compound & symmetry & case & method & remark & result \\
\hline
Ti$_{8}$Ta & I4/mmm & (110) slab, film thickness 6.1 Å & r²SCAN+D3(BJ)-ATM & - & specific surface energy 2.0 J/m² \\
TiTaMoIr & F-43m & - & DFT-PBEsol & - & lowest zone-center optical phonon frequency (negative if imaginary) 162.5 1/cm \\
NbMoSi$_{2}$C$_{4}$ & P3m1 & tantalum dopant on a molybdenum site, 1/4 substitution & DFT (LDA) & - & density of states within about 0.4 eV of the Fermi energy 0.424 states/eV per atom \\
rhombohedral perovskite lanthanum gallate & - & - & DFT-PBEsol & - & E$_{form}$ -2.8 eV atom⁻¹ \\
chromium diphosphide & - & (100) thin film, ca. 7 Å thick & DFT (LDA) & - & vacuum work function 4.9 eV \\
SrZnBiF & P4/nmm & - & hybrid DFT (HSE06) & - & theoretical VBM–CBM gap 0.5 eV \\
Hf$_{2}$Zr$_{3}$C$_{5}$ & C2/m & (100) slab, film thickness 14.2 Å & DFT (r2SCAN) & - & density of states within about 0.2 eV of the Fermi energy 0.348 states/eV per atom \\
Al$_{2}$BP$_{3}$ & - & (100) thin film, thickness t ≈ 7 Å (ordered-cell indices), N substitution at the outermost P sites & HISS & - & ionization potential (IP) 5.4 eV \\
ScCu$_{4}$P$_{2}$ & - & (11$\bar{2}$0) thin film, with a thickness of about 8 Å, orientation given in the ordered crystal's own axes & DFT (LDA) & - & vacuum work function 4.3 eV \\
RhBr3 & C2/m & - & PBEsol+DMFT & - & largest long-lived d-shell local moment in the paramagnetic state 0.000 μ_B; largest instantaneous d-shell magnetic moment 1.131 μ_B \\
r-TiAl$_{2}$ & - & chromium dopant on an aluminum site (next to 8 Al and 4 Ti), 1/16 substitution & hybrid DFT (HSE06) & - & density of states within about 0.4 eV of the Fermi energy 0.352 states/eV per atom \\
BaScCuTe$_{3}$ & Cmcm & neutral hydrogen at an interstitial site, 36-atom supercell, referenced to the pure elements & BEEF-vdW & doubtful: it includes the strain energy of another functional's geometry & E$_{form}$ 1.6 eV \\
In5P2As3 & I-4m2 & - & PET-OMat-S+D3(BJ) (machine-learned potential) & - & E$_{form}$ -0.2 eV atom⁻¹ \\
In$_{5}$Ga$_{3}$Te$_{2}$Se$_{6}$ & P3m1 & - & HSE06+D3(BJ) & - & theoretical width of the largest electronic gap close to E$_{F}$ 0.836 eV; theoretical HOMO-LUMO gap 0.836 eV \\
ThSi2-type YSi2 & I41/amd & Ce substituting for Y, 1 in 10 & optB88-vdW & - & density of states within about 0.4 eV of the Fermi energy 0.566 states/eV per atom \\
MoVS3Se & P3m1 & neutral S vacancy (site 3 of 6), 36-atom cell & r²SCAN+rVV10 & - & density of states within about 0.4 eV of the Fermi energy 0.196 states/eV per atom; spin polarization around the Fermi energy 6.24 %; net μ$_{spin}$ per cell 7.723 μ_B; maximum local spin moment 1.604 μ_B \\
Y8Si3Te3Se & R-3m & neutral Te vacancy, 30-atom cell, from the pure elements & hybrid DFT (HSE06) & doubtful: it includes the strain energy of another functional's geometry & E$_{form}$ 4.1 eV \\
Pd3Ni3Ag2AuIn6 & R3 & - & hybrid DFT (HSE06) & - & volume per atom 18 Å^3/atom \\
pyrite platinum pernitride & - & lutetium dopant on a platinum site, 1/8 substitution & PET-OMat-S (machine-learned potential) & - & substitutional energy -2.7 eV \\
Ti$_{8}$C$_{3}$N$_{2}$ & C2/m & neutral titanium vacancy (next to 2 C and 1 N), supercell size: 26 atoms & DFT (LDA) & - & density of states within about 0.4 eV of the Fermi energy 0.545 states/eV per atom \\
Y$_{8}$O$_{5}$N & C222 & - & DFT (r2SCAN) & - & density of states within about 0.4 eV of the Fermi energy 0.551 states/eV per atom; enthalpy of mixing ΔH$_{mix}$ from the I4/mmm end members Y$_{4}$N$_{3}$ and Y$_{4}$O$_{3}$ -12.89 meV per atom \\
Ti$_{3}$Ni$_{4}$ & R$\bar{3}$ & iron dopant on a nickel site (8-fold site), 1/16 substitution & DFT (r2SCAN) & - & density of states within about 0.4 eV of the Fermi energy 0.770 states/eV per atom \\
Mg$_{2}$CdZn$_{3}$O$_{6}$ & Pm & neutral zinc vacancy (site 3 of 3), 24-atom supercell, referenced to the pure elements & DFT-PBEsol & - & E$_{form}$ 5.9 eV \\
Ti$_{2}$MoC$_{3}$ & Pnma & (001) slab, film thickness 9.1 Å & DFT (LDA) & doubtful: it includes the strain energy of another functional's geometry & specific surface energy 3.7 J/m² \\